We ran PBEsol ΔSCF on r²SCAN+rVV10 geometries on a surface Zn atom (bonded to 3 O, and to F of the adsorbate; level with the adsorbate-free surface's top heavy atom) beside intact adsorbed MoF6 on pristine (10$\bar{1}$0)-oriented slab of wurtzite-phase ZnO (surface concentration Γ = 0.75 nm⁻²) (remark: its lab check passed, but had no case like this; at best metastable, as a reacted form is lower; a bond of the surface opens) and found that its zinc 2p3/2 core-electron binding energy shift (ΔCEBE) from the same level in the substrate is 0.68 eV.